Formula, Space group, System, Functional, Remark, Result, measured
orthorhombic hafnia, "Pmn21, #31", -, r²SCAN+rVV10, -, calculated energy gap 4.3 eV, HfO2 (phase not stated): band gap = 6.0 eV (gate dielectric)
orthorhombic Ba2Cu3P, "Pmm2, #25", -, PET-OMat-S (machine-learned potential), -, mean atomic volume 25 Å³ per atom, -
hexagonal MoCoSi, "P-62m, #189", on the lattice of TiCoSi, r2SCAN, doubtful, resistivity ρ at 300 K 131 uOhm cm, -
monoclinic BeCuGaS3, "Cm, #8", on the lattice of BeCuGaSe3, r2SCAN, without LO-TO splitting, highest phonon wavenumber at q = 0 (without LO–TO splitting) 457 cm-1, -